First-principles data

compound; case; theory; result
TS for the homogeneous vapor-phase exchange of ligands that converts WO(CH3)3Cl and Al(CH3)3 into WO(CH3)4 and Al(CH3)2Cl; singlet PES; ωB97X-D3(BJ); "W-Cl distance (breaking bond) 2.38 Å; order of the breaking tungsten-chlorine bond from Mayer analysis 0.94; Al-C distance (breaking bond) 3.06 Å; order of the breaking aluminum-carbon bond from Mayer analysis 0.08; bond-forming W···C distance 2.17 Å; Mayer bond order of the forming W-C bond 1.02"
ligand-transfer intermediate in the gas-phase reaction WH3Cl2 + AlH3 → WH4Cl + AlH2Cl; multiplicity 2, with the old bond retained and the new bond formed; ωB97X-D3(BJ); "W–Cl distance (bond broken in the reaction) 2.67 Å; MBO of the W–Cl bond that breaks in the reaction 0.31; Al–H distance (bond broken in the reaction) 1.74 Å; MBO of the Al–H bond that breaks in the reaction 0.47; r(W–H) for the bond made in the reaction 1.86 Å; Mayer bond order of the new W–H bond made by the reaction 0.49"
pre-reactive complex for the protonolysis reaction W(OH)2Cl3 + H2O → W(OH)3Cl2 + HCl in the gas phase; doublet state; ωB97X-D3(BJ); "W–Cl distance (bond broken in the reaction) 2.43 Å; MBO of the W–Cl bond that breaks in the reaction 0.83; H–O distance (bond broken in the reaction) 0.97 Å; MBO of the H–O bond that breaks in the reaction 0.95; r(W–O) for the bond made in the reaction 2.27 Å; Mayer bond order of the new W–O bond made by the reaction 0.36"
pre-reactive complex for the protonolysis reaction WCl5 + H2O2 → W(OOH)Cl4 + HCl in the gas phase; doublet state; ωB97X-D3(BJ); "W–Cl distance (bond broken in the reaction) 2.35 Å; MBO of the W–Cl bond that breaks in the reaction 0.96; H–O distance (bond broken in the reaction) 0.98 Å; MBO of the H–O bond that breaks in the reaction 0.92; r(W–O) for the bond made in the reaction 2.29 Å; Mayer bond order of the new W–O bond made by the reaction 0.37"